Simulation summary

Compound & Space group & Case & Functional & Remark & Result \\
\hline
rhombohedral NaAlPb$_2$O$_6$ & R3, rhombohedral & - & HSE06 hybrid DFT & doubtful & harmonic average of the effective mass of holes over crystal directions 3.000 m0 \\
rhombohedral ordered Ca$_2$AgIn$_{0.5}$Ga$_{0.5}$(11$\bar{2}$0) surface & R$\bar{3}$m, rhombohedral & slab thickness = 13.0 Å & r2SCAN meta-GGA & - & specific surface energy 0.70 J/m² \\
SrScAg2 & P4/mmm & In substituting for Ag, 1 in 16 & r2SCAN+SOC & doubtful: it includes the strain energy of another functional's geometry & energy of substitution -0.69 eV \\
monoclinic GaB$_2$P$_3$ & Cm, monoclinic & As dopant on a P site (As$_{P}$) (site 2 of 6), substituted fraction x = 1/12 & HSEsol & - & calculated largest gap near E$_F$ 0.869 eV; calculated highest occupied to lowest unoccupied eigenvalue gap 0.869 eV \\
rhombohedral Lu$_2$PbCl$_2$ & R$\bar{3}$m, rhombohedral & sheet, 2-layer slab & HSE06+D3(BJ) & - & CBM depth below vacuum 3.18 eV \\
rhombohedral BaSrNCl(11$\bar{2}$0) surface & R3m, rhombohedral & slab thickness = 15.7 Å & r2SCAN meta-GGA & - & VBM depth below vacuum 2.39 eV \\
monoclinic La$_6$Cu$_3$Zn$_{10}$In$_2$Ga$_9$ & P2, monoclinic & two dopants in close proximity & optPBE-vdW & doubtful: it includes the strain energy of another functional's geometry & defect–defect interaction energy (negative if attractive) 0.083 eV \\
Y2Ni3Cu & P63/mmc & - & PET-OMat-S (machine-learned potential) & - & Voigt–Reuss–Hill shear modulus 41.53 GPa; modulus of elasticity (Hill average) 110.5 GPa; elastic stiffness constant C$_{11}$ 171.6 GPa; elastic stiffness constant C$_{12}$ 68.51 GPa; elastic stiffness constant C$_{13}$ 80.61 GPa; elastic stiffness constant C$_{33}$ 179.3 GPa \\
VMo3 & Immm & (010) surface, 6.5 Å film & DFT-LDA & - & calculated band gap E$_g$ 0.00 eV \\
orthorhombic CuAuIn & Imma, orthorhombic & - & DFT (PBEsol) & - & electronic DOS in a window of about ±0.4 eV centered on the Fermi energy 0.315 states/eV per atom \\
K2CuVSe4 & Fddd & (100) surface, 6.9 Å film & DFT (PBEsol) & doubtful: the run may have ended in a false, metastable or unconverged electronic or spin state & WF 3.98 eV \\
monoclinic RuOsTe$_4$ & P2/m, monoclinic & - & DFT (PBEsol) & - & minimum optical phonon frequency ω$_{min}$ at the Γ point (imaginary modes negative) 97.30 cm^-1 \\